Computed values

HSE06 (relaxed in HSE06) gives a-InGaZnO (In:Ga:Zn = 1:2:1) with one O atom replaced by N (at an O site originally bonded to Ga at 1.88 Å, Ga at 1.93 Å, Ga at 1.98 Å) (remark: a learned potential made the glass; not checked against measurements, and a related check on crystals missed; one site in one model) a (+/0) level's depth below the conduction band minimum of 0.66 eV and a (+/0) level relative to the valence band maximum of 2.07 eV.

r2SCAN+rVV10 predicts that a surface N atom (bonded to 2 H and 2 Si; donating 2 H bonds to N; 1.4 Å below the adsorbate-free surface's top heavy atom) beside the adsorbed product of the step N-H* + WF6 → N-WF5* + HF on (0001) face of beta-Si₃N₄ bearing 6.0 NH₂ and 6.0 NH species per square nanometre (coverage 0.67 per nm²) (remark: the product may have lower forms) has an interatomic distance between bonded N and H atoms of 1.05 angstrom, a smallest bonded N–Si distance of 1.81 angstrom, a N-Si bond length (max) of 1.83 angstrom and a shortest H···N distance as hydrogen-bond donor of 1.79 angstrom.

rev-vdW-DF2//r2SCAN+rVV10 predicts that the etch step (*O)SiF3 + HF(g) → *OH + SiF4(g) (HF breaking the last Si-O back bond, with a neighbouring group of the surface as the proton's relay; once the site has reacted with 2 HF) on amorphous SiO₂ surface with an OH density of 4.1 nm⁻² (at a site where one Si atom starts bonded to F at 1.56, F at 1.57, F at 1.57, O at 1.60 Å, 1.45 nm² cell) (remark: r2SCAN+rVV10 missed its lab check on barriers; a lower path may exist; one patch of a glass that a learned potential made; one site of one small amorphous model; the surface is metastable, as it has a lower form) has an intrinsic activation energy (relative to the adsorbed reactant) of 0.80 eV, a saddle-point energy relative to the separated reactants of 0.22 eV and an activation energy of the reverse reaction, measured from the adsorbed products of 0.70 eV.

r2SCAN+rVV10 predicts that Y/Ta co-doped tetragonal ZrO₂ (P42/nmc) with 6.25% Y and 6.25% Ta on the cation sites (clamped to the polar phase's (001) plane at 0% biaxial strain, in its own lowest orientation, one quasi-random Zr28Y2Ta2O64 cell) has an effective CN of Y of 7.6, a mean bond length around Y of 2.307 angstrom, an effective CN of Zr of 6.4, a mean bond length around Zr of 2.145 angstrom, an effective CN of Ta of 4.9 and a mean bond length around Ta of 1.960 angstrom.

HSE06 on r2SCAN+rVV10 geometries gives an m-ZrO₂ (1̄01) slab in vacuum (P21/c, 8 cation layers) (bare) (remark: this method missed its lab check; the k-mesh can miss a band edge) a mean bulk-based ionization potential (IP) of the top and bottom surfaces of 7.34 eV.

optB88-vdW//rev-vdW-DF2 predicts that Rh(CH₂CHCH₂)(CO)₂* dissociation to Rh(CH₂CHCH)(CO)₂* + H* at the (211) surface of rhodium (remark: the same calculation in rev-vdW-DF2 missed its lab check) has an Ea from the adsorbed reactant of 0.41 eV and an Ea,app (from the gas-phase reactant) of -3.76 eV.

PBE0-D3(BJ)//ωB97X-D3(BJ) predicts that gaseous GeH3(CF3) (name: (trifluoromethyl)germane) (remark: not checked against measurements) has a vertical ionisation energy (VIE) of 11.70 eV and an AIE of 10.28 eV.

LAK on r2SCAN geometries predicts that a hydroxyl's O at interstitial H (charge +1) in amorphous In-Ga-Zn oxide (In:Ga:Zn = 3:1:2) (remark: such values missed their lab check; a learned potential made the glass; some sites aren't minima in HSE06; some sites include a lasting rearrangement of the glass) has a size of the quadrupole coupling C_Q of ¹⁷O (mean over the 5 sites where it's bonded to 3 In) of 5.69 MHz.